Simulation summary

| Crystal | Space group | Functional | Mean surface energy γ of the equilibrium morphology (slabs relaxed by ML force field, not by DFT) [J/m2] | Relative area of the predominant {hkl} family on the equilibrium crystal shape (ECS), from MLIP-optimized slabs without DFT reoptimization [%] | Wulff shape flatness (MLIP-relaxed slabs, no DFT relaxation) | Equilibrium morphology elongation (slabs optimised with an ML potential, not with DFT) | Wulff shape sphericity (MLIP-relaxed slabs, no DFT relaxation) |
|---|---|---|---|---|---|---|---|
| magnesium metavanadate | Pbcn | a learned potential, on slabs that it relaxed and DFT didn't | 0.55 | 64 | 1.02 | 1.79 | 0.85 |
| Ba3Tb2O6 | P42/mnm | a learned potential, on slabs that it relaxed and DFT didn't | 0.86 | 35 | 1 | 1.04 | 0.93 |
| Ga₁₃Cs₃As₁₀ | R3̄ | a learned potential, on slabs that it relaxed and DFT didn't | 0.68 | 20 | 1 | 1.02 | 0.97 |
| TlZr₄B₇ | P6̄m2 | a learned potential, on slabs that it relaxed and DFT didn't | 1.68 | 63 | 3.44 | 1 | 0.72 |